formula	case	functional	remark	molecular adsorption energy (negative if bound) [eV]
methylated a-SiO2 representing SiOCH, with surface densities of 2.8 nm⁻² for Si-CH3 and 1.4 nm⁻² for OH	tricarbonyl(2,3-dimethylbutadiene)ruthenium adsorbed on a full inhibitor layer of acetic acid (bound by AcOH + OH* → C2H3O2* + H2O; 0.7 per nm²), surface cell area 1.45 nm²	ωB97M-V//r2SCAN+rVV10	not checked against measurements; one patch of a glass that a learned potential made; the slab may have a lower form	-0.67